Calculated properties

At the RPBE on r²SCAN geometries level, solute Sn atoms in niobium nitride (NbN) (P-6m2) (chemical potentials bounded by the elemental phases or spontaneous vacancy formation, competing compounds not considered) (remark: the same calculation in r2SCAN missed its lab check) shows a Q (V_Nb mechanism, equilibrium, Nb-rich, from the most stable site) of 5.77 eV and an equilibrium activation energy for diffusion by the Nb vacancy mechanism, relative to its most stable site (N-rich limit) of 3.86 eV. According to ωB97M-V/SMD//B3LYP-D4 with no outer waters, the aqueous conversion of [Cr(SO4)2(H2O)4]⁻ (octahedral, quartet, ligand bound by 2 sulfuryl O) to [Cr(SO4)2(H2O)3]⁻ (octahedral, quartet, ligand bound by 3 sulfuryl O) (balanced by liquid water; ligand, in any protonation state: sulfate) (remark: not checked against measurements) has a standard-state Gibbs free energy change (25 °C) of 3.4 kJ mol⁻¹. According to DD-r²SCAN, F in an interstitial position in alpha-quartz silica (P3_221) (total magnetic moment 1 μB for q = 0 and 0 μB for q = -1) (remark: such values missed their lab check) has a vertical emission energy for recombination of a conduction band electron with the defect in charge state 0 of 4.01 eV, an optical ionization energy (vertical) for electron detrapping from charge -1 of 8.62 eV, a vertical transition energy for radiative hole capture, initial charge state -1 of 1.96 eV and a vertical valence-band-to-defect transition energy, initial charge 0 of 6.57 eV. According to LAK on r²SCAN geometries, an O atom (bonded to 3 Ga; 2.58 Å from the defect) at interstitial H (charge -1; as H on metal; nearest metals Ga at 1.8 Å, In at 1.9 Å, Ga at 2.8 Å, Ga at 3.0 Å and Zn at 3.2 Å) in non-crystalline In–Ga–Zn oxide with [In]:[Ga]:[Zn] = 1:4:1 (remark: such values missed their lab check; a learned potential made the glass; usually not the lowest form at this charge) has a C_Q(¹⁷O) of 5.82 MHz. At the r²SCAN+rVV10 level, a gain peak (mostly the bend of OH bonded to two Al and Hf) in the infrared difference spectrum (after less before, reacting groups only, field normal to the surface, 20 cm-1 line width) of the step O-H* + HfBr4 → O-HfBr3* + HBr on hydroxyl-covered (0001) face of alpha-Al2O3 with 15.3 bridged OH groups/nm² (in-plane cell area of 1.4 nm²) (remark: such values missed their lab check in r2SCAN+rVV10; the product may have lower forms) shows a harmonic wavenumber of 1112 cm-1. According to RPBE on rescaled PBEsol geometries, a freestanding 1.2-nm-thick (111)-oriented thin film of nickel (Ni) (Fm-3m) (6-atomic-layer film with current flowing along [10-1] at 300 K) (remark: not checked against measurements) has a Sharvin conductance per unit width of 24.6 G₀/nm, an area-normalized ballistic conductance of 1.55 ×10¹⁵ S/m², a (G_bal/A)/(G_bal/A)_bulk of 0.890, a CRTA conductivity divided by the bulk value at identical τ of 0.876 and a ratio of majority-spin to total ballistic conductance of 33 %. At the HSE06 on r²SCAN geometries level, a Ga atom (bonded to 4 O; to 6 O without the defect; 2.18 Å from the defect) at an O vacancy with one H 3.4 Å away (charge +1; as H on metal; the missing O was bonded to 1 In and 3 Ga; the metals nearest to the vacant site are Ga at 1.8 Å, Ga at 2.0 Å, Ga at 2.2 Å, In at 2.7 Å and Ga at 3.3 Å) in indium gallium oxide (amorphous, 1 In per 2 Ga) (remark: such values missed their lab check; a learned potential made the glass) shows a ⁷¹Ga quadrupole coupling C_Q (eQV_zz/h) of 16.9 MHz. At the DD-r²SCAN level, interstitial O in monoclinic ZrO2 (P21/c) (net spin 1 μB at charge -1 and 0 μB at charge -2) (remark: one charge is never the lowest (negative U); such values missed their lab check) shows a vertical emission energy for recombination of a conduction band electron with the defect in charge state -1 of 1.65 eV and an optical ionization energy (vertical) for electron detrapping from charge -2 of 5.15 eV. According to transition-state theory on HSE06-D3(BJ)//r²SCAN+rVV10 with a ωB97M-V cluster correction, the reaction NH3(g) + H* → NH2* + H2(g) (exchange with a surface group; the two bonds swap partners) at a surface Si atom on 4H-SiC(11-20):H surface (in-plane supercell area of 1.07 nm²) (remark: not checked against measurements) has a lg(r/s⁻¹) per vacant site for reaction from the gas phase at 1100 °C and 1 Torr of -5.0, a lg(r/s⁻¹) per vacant site for reaction from the gas phase at 1350 °C and 1 Torr of -3.6 and a lg(r/s⁻¹) per vacant site for reaction from the gas phase at 1600 °C and 1 Torr of -2.6. According to HSE, Ir on Al's site in Ga3AlP4 (P-43m) (an ordered alloy, with the pure elements as reservoirs) (remark: a hybrid suits this metal reservoir poorly; not checked against measurements) has a ΔHf (EF = E_VBM + Eg/2) of 2.48 eV, an equilibrium charge state for a mid-gap Fermi level of -1 e, a formation energy in the +2 charge state with the Fermi level at the valence band maximum of 1.31 eV, a formation energy in the -1 charge state with the Fermi level at the valence band maximum of 3.63 eV and a formation energy in the -2 charge state with the Fermi level at the valence band maximum of 5.73 eV. According to r²SCAN+rVV10, Zn and Hf co-doped wurtzite GaN (8.33% and 8.33% of cation sites, respectively) ((0001) film, in-plane biaxial strain -2%, a single quasi-random Ga40Zn4Hf4N48 configuration, best (lowest) unconstrained path found for reversing P in 48 f.u.) (remark: not checked against measurements) has a polarization switching barrier of 116.2 meV per formula unit. According to r²SCAN, dissolved Sc in Au (Fm-3m) (remark: this method missed its lab check on differences between solutes) has an equilibrium vacancy-mechanism diffusion activation energy Q, measured from its lowest-energy site of 1.31 eV.